DFT results

DFT-r2SCAN gives Ti3MoZn in I4mm a volume of 16 Å³ per atom.
r2SCAN+rVV10 predicts that Zr2S3 in R-3 has a plasma frequency along a of 3.51 eV, a plasma frequency along b of 3.51 eV, a plasma frequency along c of 1.53 eV and a highest plasma frequency of any direction of 3.51 eV.